## wurtzite MgSe, arsenic dopant on a selenium site (AsSe)
r2SCAN+rVV10 with HSE06 band edges results
number of unpaired electrons in the +3 charge state: 0.00
number of unpaired electrons in the +2 charge state: 1
number of unpaired electrons in the +1 charge state: 0.00
number of unpaired electrons in the 0 charge state: 1
number of unpaired electrons in the -1 charge state: 0.00

## Zr2ON2 (#1), vacancy on the nitrogen sublattice (VN), 1a position with (x, y, z) = (0.49, 0.8, 0.52)
r2SCAN with HSE06 band edges results
remark: further charges may be stable
number of unpaired electrons in the +3 charge state: 0.00
number of unpaired electrons in the +2 charge state: 1
number of unpaired electrons in the +1 charge state: 0.00